DFT results

* SiH3(NiPr2) adsorbed on a free monolayer of MoS2, with one top S in 16 missing, coverage 0.72 per nm², intact: r2SCAN+rVV10 shortest non-bonded adsorbate H to surface S distance 2.86 Å